Calculated properties

With r2SCAN+rVV10, we obtain for the etch step (*O)SiF3 + HCl(g) → *OH + SiClF3(g) (HCl breaking the last Si-O back bond; once the site has reacted with 2 HF) on a-SiO₂ with 4.1 OH/nm² (bonded neighbors of one Si in the initial state: F (1.57 Å), F (1.57 Å), F (1.57 Å), O (1.59 Å), lateral cell area 1.45 nm²) (remark: one patch of a glass that a learned potential made; one site of one small amorphous model; the surface is metastable, as it has a lower form) an equilibrium length of the newly formed O-H bond in the optimized product structure of 0.96 angstrom.